Relaxed structures from a DFT study of interstitial O near the interface of SiO2 on Si3N4

They can include metastable forms and reference structures, such as a clean host or a free molecule. Learned potentials proposed many of the starting structures, and made any amorphous part.

A periodic cell (H22N162O151Si194, charge +1, net moment 1 μB), relaxed in HSE06:
529
Lattice="11.3 11.3 0 -11.3 11.3 0 0.0291 0.0511 25.4063" pbc="T T T"
Si 1.056 19.235 0
O -4.992 10.144 0.142
O 6.216 10.086 0.141
Si -4.426 8.626 0.244
Si 6.88 8.591 0.227
Si 3.207 9.522 0.199
O -2.287 5.896 0.34
N 1.781 6.409 0.3
Si -8.076 9.73 0.313
O -0.773 10.589 0.308
O 10.557 10.571 0.293
N -0.583 7.852 0.424
O -2.281 17.199 0.36
N 1.808 17.771 0.381
N -0.578 19.161 0.436
Si -1.588 2.254 0.622
Si -1.689 13.553 0.683
O 5.048 5.864 0.774
N 4.194 8.254 0.77
N -7.093 8.372 0.811
N 1.678 9.198 0.832
O 5.009 17.234 0.788
O -0.14 2.94 0.894
O -0.241 14.248 0.941
N 1.691 20.563 0.892
Si 1.21 1.993 1.039
O 3.753 10.941 0.958
Si 1.134 13.347 1.042
N -7.513 11.142 1.1
Si -5.114 16.04 1.076
Si 6.145 16.116 1.054
N -2.917 3.11 1.21
Si 3.52 3.806 1.318
Si -5.783 10.9 1.294
Si 5.567 10.883 1.338
N -3.012 14.39 1.316
Si 3.491 15.158 1.347
Si -1.296 6.595 1.404
Si -1.274 17.907 1.414
N 6.336 12.302 1.607
O 2.531 13.883 1.641
N -5.013 12.316 1.65
O -8.699 13.818 1.67
N -6.175 14.785 1.73
N 5.119 14.82 1.684
N 6.631 7.942 1.819
N -4.664 7.961 1.829
Si 10.665 11.123 1.849
N -2.024 12.171 1.819
N 9.327 12.177 1.757
Si 1.521 6.075 1.927
Si -0.672 11.133 1.866
N -0.103 5.479 1.987
Si 7.857 12.915 2
N -0.08 16.804 2.021
Si 1.544 17.435 2.004
Si -3.513 12.883 2.104
N 0.714 0.874 2.205
N 0.71 12.172 2.195
N 2.736 4.941 2.313
Si 5.019 8.301 2.332
N -4.152 5.278 2.393
Si -6.259 8.411 2.377
N 2.748 16.268 2.405
N -4.167 16.567 2.434
Si 1.209 9.089 2.521
Si 1.314 20.499 2.584
Si -3.193 3.902 2.729
N 5.078 9.978 2.737
Si -5.765 13.435 2.747
Si 5.603 13.502 2.681
N -0.368 9.739 2.809
N -6.088 10.047 2.809
Si 3.579 10.798 2.758
Si -3.253 15.18 2.835
N -0.309 21.079 2.844
Si -3.898 6.916 2.949
N -2.14 7.104 2.89
H -1.118 9.058 2.881
Si -7.534 11.011 2.896
N 4.082 12.408 2.935
N -2.142 18.407 2.895
H -1.022 20.365 2.929
N 1.461 7.479 3.032
Si -3.889 18.203 2.956
N 1.466 18.854 3.096
N 7.184 13.851 3.321
N -4.209 13.83 3.441
Si -0.302 4.613 3.459
H 3.646 6.784 3.472
N 2.276 10.061 3.482
N -8.909 10.182 3.523
Si -0.313 15.921 3.475
H 3.615 18.2 3.483
N -6.982 12.553 3.647
N 0.892 3.416 3.725
N -1.79 3.857 3.727
N 4.4 7.427 3.669
N -6.894 7.486 3.689
Si 0.716 1.686 3.816
Si 2.399 4.22 3.831
Si 0.755 12.99 3.809
N 0.889 14.724 3.752
N -1.796 15.141 3.764
Si 2.368 15.577 3.934
N 4.592 12.993 4.036
H -1.57 1.869 4.082
H -1.486 13.244 4.125
N -0.834 1.275 4.428
N -0.789 12.578 4.431
Si -1.639 6.714 4.531
Si -1.643 18.026 4.537
N -0.132 5.99 4.639
N -4.481 7.368 4.574
N 6.823 7.38 4.565
N 2.431 5.652 4.706
Si 1.352 6.894 4.703
N -0.14 17.303 4.656
N 2.064 12.4 4.826
N 2.418 17.028 4.769
Si 1.327 18.256 4.751
N -9.34 12.441 4.901
N 3.444 3.515 4.984
N -2.856 5.561 5.105
Si -9.408 10.719 5.105
Si 1.899 10.687 5.09
Si -7.773 13.153 5.11
N -2.864 16.862 5.109
Si -6.062 7.21 5.164
Si 5.246 7.187 5.154
H -3.855 13.754 5.213
H 7.384 13.768 5.192
N 3.256 14.874 5.216
Si -2.286 4.016 5.437
Si 3.463 13.253 5.377
Si -2.263 15.335 5.482
N 0.337 10.434 5.669
N 0.321 21.711 5.67
N -2.035 7.787 5.831
Si -1.01 11.626 5.778
Si 10.28 11.613 5.772
N -2.042 19.092 5.84
Si 3.311 4.977 5.95
Si -3.513 6.852 5.915
N 8.02 14.028 5.95
Si -3.516 18.158 5.918
N 4.87 5.657 6.012
N -3.216 14.012 5.974
N 4.853 16.976 6.039
Si 3.258 16.376 6.055
N 1.868 7.69 6.18
N 3.079 10.141 6.228
N -8.227 10.152 6.242
N 1.833 19.03 6.246
H -0.45 4.965 6.341
N -2.371 10.696 6.27
N 8.908 10.696 6.271
H -5.746 10.67 6.438
H 5.527 10.71 6.447
H -0.465 16.342 6.403
N 5.064 8.276 6.529
N -1.132 4.274 6.629
N -6.243 8.277 6.559
N -7.12 12.836 6.686
N -1.13 15.632 6.683
Si -7.949 8.539 6.813
Si 3.358 8.51 6.781
Si -2.007 9.093 6.881
N 4.123 12.841 6.867
Si -2.016 20.399 6.891
Si -7.02 11.135 6.979
Si 4.256 11.124 7.034
N -0.571 0.857 7.306
N -0.554 12.169 7.31
N 2.278 5.166 7.352
N -4.294 6.561 7.391
Si 0.356 10.652 7.381
N 2.243 16.531 7.447
Si -5.507 16.571 7.43
Si 5.792 16.585 7.444
N -4.304 17.86 7.386
Si 0.347 21.944 7.377
Si -3.826 13.793 7.561
Si 7.455 13.793 7.555
N -5.231 14.847 7.648
Si 1.828 6.789 7.723
N -3.606 9.169 7.722
N 7.683 9.17 7.728
Si -3.319 10.903 7.746
N 6.058 14.854 7.693
Si 6.323 8.139 7.846
Si 7.969 10.906 7.753
Si 1.798 18.15 7.793
Si -4.973 8.141 7.851
N -0.538 9.292 7.935
N -4.504 12.177 7.917
N 6.778 12.178 7.935
N -0.558 20.598 7.953
N -9.674 11.512 8.136
Si -6.619 13.85 8.086
Si -1.05 3.789 8.227
N 1.635 11.514 8.151
Si 4.681 13.89 8.202
N 0.586 3.16 8.26
N 3.165 7.689 8.306
N 0.595 14.468 8.292
Si -1.043 15.106 8.27
N 3.157 19.03 8.35
Si 0.528 1.497 8.406
Si 0.533 12.803 8.427
N -2.377 2.711 8.494
N -2.367 14.022 8.516
Si 1.957 4.065 8.619
N 4.206 10.818 8.745
N -7.092 10.852 8.704
Si 1.945 15.397 8.687
N 4.901 5.546 8.84
N 0.583 6.953 8.919
N -8.031 14.395 8.872
N 4.903 16.868 8.854
N 3.272 14.453 8.964
N 0.556 18.287 8.982
N -2.423 11.169 9.184
N 8.874 11.165 9.185
Si -5.64 11.677 9.237
Si 0.235 8.604 9.288
Si 5.652 11.671 9.265
Si 0.209 19.941 9.324
Si 4.295 7.019 9.432
Si -8.717 10.982 9.434
Si -7.007 7.037 9.451
N 5.614 8.148 9.454
N -5.678 8.157 9.463
Si 2.58 10.969 9.457
N -1.082 4.863 9.563
Si -1.896 12.764 9.59
Si 9.403 12.762 9.58
N -1.086 16.171 9.61
H -6.035 16.286 9.601
H 5.274 16.32 9.621
N -6.206 13.166 9.704
N 5.073 13.148 9.771
N 1.681 9.546 9.863
N 1.67 20.872 9.872
N -0.216 1.273 9.964
N -0.218 12.565 9.974
H -1.934 4.847 10.104
N 1.708 4.838 10.146
H -1.943 16.152 10.14
Si 0.243 5.742 10.184
N 1.679 16.155 10.211
Si 0.225 17.068 10.236
N 6.473 10.642 10.298
N -4.832 10.655 10.293
Si -7.738 13.605 10.409
Si 3.541 13.605 10.473
Si -3.248 11.183 10.676
Si 8.054 11.18 10.679
N -8.899 12.309 10.659
N 2.388 12.298 10.684
Si -5.43 9.148 10.845
Si 5.868 9.135 10.842
N -0.408 8.675 10.875
N -0.412 20.017 10.916
N 3.858 6.497 11.021
H -2.513 7.032 11.03
N -2.864 12.88 10.981
N 8.436 12.878 10.975
N 3.857 17.801 11.039
H -2.506 18.366 11.045
Si 2.924 5.025 11.338
Si 0.645 0.87 11.37
Si 0.635 12.156 11.381
Si 2.914 16.337 11.381
Si 1.157 9.205 11.459
Si 1.169 20.531 11.475
N -7.632 14.783 11.7
N -0.138 6.249 11.82
Si -1.337 7.531 11.755
N 3.641 14.785 11.755
Si -1.341 18.867 11.786
O 7.046 8.744 11.922
O -4.246 8.752 11.916
N -6.826 9.179 11.912
N 4.469 9.17 11.904
N -0.148 17.582 11.864
N -2.59 10.762 12.228
N 8.701 10.764 12.234
Si -7.538 7.648 12.322
Si 3.758 7.638 12.308
N -10.343 10.697 12.279
N 0.931 10.668 12.27
N 2.029 8.011 12.386
N 2.035 19.333 12.403
Si -2.22 12.474 12.492
Si 9.075 12.477 12.49
N -0.521 1.6 12.589
N -0.516 12.896 12.597
O 2.227 5.417 12.763
O 2.228 16.746 12.806
Si 1.145 6.612 12.918
O -5.699 16.044 12.928
O 5.595 16.043 12.94
Si 1.144 17.942 12.949
Si -3.856 9.943 12.996
Si 7.435 9.94 13.002
N -5.205 11.066 13.028
N 6.084 11.063 13.028
Si -6.774 14.839 13.246
N -1.69 8.162 13.306
Si -6.68 10.247 13.315
Si 4.61 10.239 13.307
Si 4.52 14.843 13.282
N -1.705 19.489 13.334
H -1.123 8.98 13.501
O -8.025 11.132 13.518
O 3.259 11.117 13.499
H -1.139 20.304 13.541
O -5.89 13.546 13.583
O 5.398 13.543 13.599
N 4.649 7.055 13.743
O -3.258 12.945 13.67
O 8.029 12.945 13.665
N -6.643 7.062 13.752
Si 1.7 10.741 13.787
Si -9.586 10.762 13.8
Si -5.292 5.97 13.911
O -3.846 6.758 13.879
Si -5.296 17.267 13.909
O -3.851 18.06 13.895
Si 6.501 12.446 13.953
Si -4.79 12.451 13.951
Si 0.109 1.888 14.129
Si 0.121 13.183 14.136
O 1.171 3.092 14.194
O 1.193 14.379 14.199
O 0.829 6.88 14.496
Si -2.887 7.942 14.509
O 0.827 18.212 14.524
Si -2.901 19.249 14.53
O 3.59 3.735 14.6
N -3.721 9.445 14.641
O -10.37 11.881 14.619
O 0.931 11.865 14.615
O 3.599 15.044 14.642
O 1.517 9.421 14.663
N 7.558 9.448 14.652
O 1.526 20.745 14.684
N 4.84 9.547 14.891
N -6.441 9.552 14.895
O -1.06 2.147 15.191
Si -6.777 7.926 15.244
Si 4.51 7.918 15.236
O -1.04 13.457 15.201
O -5.097 5.17 15.316
O -5.111 16.465 15.316
Si 2.239 3.293 15.41
Si 1.525 8.016 15.44
Si 2.241 14.588 15.431
O -4.902 11.835 15.462
O 6.384 11.832 15.465
Si 1.536 19.341 15.464
Si -5.001 10.195 15.622
Si 6.274 10.195 15.626
O 3.042 7.623 15.819
O 3.054 18.942 15.829
O -2.189 7.755 15.949
O -2.194 19.064 15.966
O -8.878 13.181 16.239
O -5.666 7.4 16.329
O 5.623 7.399 16.323
O 2.422 13.172 16.253
O 1.526 4.367 16.446
O 1.518 15.66 16.459
Si -4.968 5.971 16.708
Si -4.975 17.271 16.705
Si -1.063 1.981 16.79
O -0.795 5.799 16.827
Si -1.051 13.276 16.799
O -0.808 17.087 16.835
O 0.81 8.243 16.861
O 0.828 19.549 16.889
Si -2.002 6.788 17.226
O -5.115 9.961 17.232
O 6.144 9.964 17.236
O -2.534 12.815 17.163
O 8.754 12.83 17.168
Si -2.007 18.087 17.235
O 0.092 0.972 17.27
O -3.477 6.099 17.331
O 0.096 12.256 17.273
O -3.486 17.403 17.33
Si 0.205 4.659 17.383
Si -9.604 12.202 17.366
Si 1.7 12.189 17.378
Si 0.201 15.958 17.399
O -0.736 3.368 17.507
O -9.332 10.581 17.484
O 1.977 10.567 17.486
O -0.727 14.656 17.534
O -5.826 16.423 17.743
O 5.477 16.418 17.737
Si 1.225 9.239 18.082
Si 1.224 20.561 18.104
O -6.593 14.077 18.351
O 4.691 14.09 18.389
Si -3.313 13.075 18.542
O -1.644 7.511 18.646
Si -5.447 10.76 18.607
Si 5.836 10.763 18.616
Si 7.977 13.076 18.551
O -4.003 14.54 18.561
O 7.283 14.538 18.593
O -0.188 9.683 18.743
O -6.905 11.446 18.731
O -4.452 11.994 18.72
O 6.843 11.987 18.715
O -9.016 12.869 18.722
O 2.272 12.862 18.739
Si -5.478 15.193 18.713
Si 5.812 15.207 18.734
O -1.641 18.806 18.654
O -0.203 20.998 18.739
O 4.386 11.458 18.772
O 0.592 5.063 18.883
O 0.595 16.381 18.893
Si -7.448 12.927 19.106
Si 3.835 12.938 19.139
O 2.109 8.359 19.151
O 2.102 19.713 19.199
Si -1.321 8.837 19.534
Si -1.319 20.138 19.537
O -2.241 12.796 19.711
O 9.05 12.785 19.715
O -2.729 9.582 19.769
O 8.566 9.573 19.768
O -5.256 9.829 19.926
O 6.037 9.822 19.928
O 3.86 6.524 20.182
O -5.533 15.889 20.165
O 5.754 15.931 20.17
O 3.846 17.874 20.208
Si 2.52 7.421 20.422
Si 0.752 4.931 20.478
Si 0.747 16.267 20.49
Si 2.511 18.774 20.475
O -7.341 13.388 20.648
O 1.859 3.776 20.703
O 3.927 13.403 20.683
O 1.846 15.107 20.736
Si -3.923 9.839 20.849
Si 7.374 9.829 20.844
O 1.333 6.401 20.894
O 1.323 17.736 20.912
O -0.707 8.726 21.047
O -0.698 20.026 21.045
Si 4.859 5.575 21.06
Si 4.85 16.92 21.071
Si -2.326 12.283 21.24
Si 8.968 12.269 21.243
O -0.623 4.507 21.279
O -0.639 15.844 21.278
Si 3.154 3.207 21.482
O -3.628 11.319 21.494
O 7.664 11.305 21.499
Si 3.148 14.547 21.51
O 10.233 11.338 21.614
O -1.059 11.35 21.614
O 2.884 8.411 21.666
O 2.873 19.748 21.73
O 4.008 4.509 21.943
O -5.501 6.537 21.977
O 5.81 6.497 21.967
O -4.018 8.708 22.006
O 7.276 8.686 21.994
O -2.323 13.698 22.035
O 8.969 13.682 22.04
O 4.006 15.849 21.954
Si -0.472 9.938 22.123
Si -0.47 21.231 22.133
O 1.115 10.223 22.346
Si -1.242 3.521 22.449
Si -1.239 14.842 22.441
O 1.103 21.54 22.383
Si 6.84 7.368 22.841
O -8.622 13.706 22.777
O 2.69 13.778 22.833
Si -4.478 7.401 22.866
Si 2.169 9.138 22.893
O -0.006 2.642 22.992
Si -9.117 9.194 22.974
O 0.008 13.978 22.972
O -3.199 6.479 23.263
O -3.181 17.762 23.261
O -1.156 9.441 23.497
O -1.189 20.722 23.487
Si 1.429 2.874 23.653
O -1.953 4.318 23.673
O 1.482 4.553 23.722
O 1.275 8.082 23.744
Si 1.417 14.247 23.672
O -1.932 15.616 23.691
O 1.453 15.922 23.769
O 1.282 19.432 23.815
O 3.7 6.481 23.985
O 3.231 9.737 23.996
O 3.671 17.857 24.016
O -8.087 9.825 24.069
Si -2.956 5.351 24.411
N 6.147 7.743 24.374
N -5.173 7.785 24.389
Si -2.934 16.647 24.424
Si 2.558 5.438 24.553
Si 2.539 16.816 24.596
H -1.68 1.805 24.665
H -1.791 13.131 24.715
O 1.554 1.829 24.887
O 1.488 13.182 24.897
O -4.373 4.765 24.993
O -4.337 16.032 25.004
Si 4.757 7.066 25.088
Si -6.586 7.175 25.128
Si -1.335 9.269 25.085
Si -1.326 20.56 25.08
O 3.389 4.197 25.174
O 3.359 15.563 25.208
Si 1.048 7.912 25.327
O -2.849 8.9 25.374
O 8.44 8.949 25.388
